Computed values

Q: What does r2SCAN-D4//ωB97X-D3(BJ) give for the gas-phase dissociative electron attachment e⁻ + GaMe2(OtBu) → GaMe2⁻ + OtBu (remark: not checked against measurements)?
A: The 0 K thermochemical limit for the reaction is 3.03 eV.

Q: What does DD-PBE0 give for interstitial hydrogen in amorphous indium gallium oxide (In:Ga = 1:1) (mean value over the sites) (remark: a learned potential made the glass; not checked against measurements; leaves out levels buried in the valence band, so may be too shallow; some of its traps are shallow in r2SCAN, and may ionise in a larger cell)?
A: The filled Kohn-Sham defect level relative to the conduction band minimum (charge -1, as a hydroxyl beside two trapped electrons) is -1.90 eV.

Q: What does r2SCAN ΔSCF on r2SCAN+rVV10 geometries give for a Cl atom (bonded to Hf; accepting an H bond from O; Cl-Hf 2.54 Å; one of 3 alike) of intact adsorbed HfCl4 on non-crystalline InGaZnO₄ carrying 6.9 OH per nm² of surface (surface coverage 0.86 nm⁻²) (remark: its lab check passed, but had no case like this; one small patch, and a learned potential made the glass; the surface is metastable, as it has a lower form; a bond of the surface opens)?
A: The Cl 2p3/2 core-level binding energy (CLBE, from the surface's pre-adsorption vacuum level, aligned to one measured peak) is 202.77 eV.

Task: estimate the harmonic transition-state theory on RPBE//rev-vdW-DF2 result for the reaction Cu(dmap)* + H* → Cu* + Hdmap* on Al-terminated θ-CuAl2(001) (Hdmap: 1-dimethylamino-2-propanol, dmap: 1-dimethylamino-2-propoxide) (remark: the saddle is only one stage's, and another may be higher; DFT didn't follow the whole path).
Answer: log10 of the forward rate constant in s⁻¹ at 200 °C, per site at unit coverages -3.5, log10 of the forward rate constant in s⁻¹ at 300 °C, per site at unit coverages -0.5 and log10 of the forward rate constant in s⁻¹ at 400 °C, per site at unit coverages 1.6

Q: What does PBE0-D3(BJ)//ωB97X-D3(BJ) give for gaseous SbOF2 (name: difluorooxoantimony) (remark: not checked against measurements)?
A: The ionisation energy (vertical) is 11.51 eV, the electron affinity at the fixed neutral geometry is 3.31 eV, the adiabatic electron affinity (EA_a) is 3.72 eV and the vertical electron detachment energy of the anion is 4.03 eV.

Task: estimate the r2SCAN meta-GGA result for substitutional rhodium in Ge (μ_tot(q = +1) = 0 μB, μ_tot(q = 0) = 1 μB).
Answer: mass-weighted displacement ΔQ between charge states +1 and 0 0.64 amu^½ Å and maximum atomic displacement between charge states +1 and 0 0.02 angstrom

Q: What does DFT (PBEsol) give for TaN (space group P-6m2) (WC-type structure, under a constant hydrostatic pressure of 8 GPa, in shear on (0001) along [1-100], other stresses relaxed, stress and strain counted from the hydrostatic state)?
A: The true shear stress τ at γ = 1.4% is 3.83 GPa, the true shear stress τ at γ = 3.5% is 9.52 GPa, the true shear stress τ at γ = 7% is 18.5 GPa, the true shear stress τ at γ = 10.5% is 26.3 GPa, the true shear stress τ at γ = 12.2% is 29.0 GPa and the true shear stress τ at γ = 14% is 30.9 GPa.

Task: estimate the r2SCAN+rVV10 result for the reaction Si-N + H2O → Si-OH + H-N of one molecule with one Si-N bond in hydrogenated amorphous silicon nitride (SiN:H) with 20% H (modelled as Si44N62H26) (at one 1.71 Å bond picked as typical, with the attacked Si bonded to 4 N, and the leaving N to 3 Si at angles of 111° and 131° to the bond) (remark: this method missed its lab check on reaction energies; the glass is a bond-switching model; other bonds change too; the attacked bond doesn't fully break).
Answer: ΔE_r with respect to the isolated gas molecule and the empty glass host (exothermic if < 0) 1.02 eV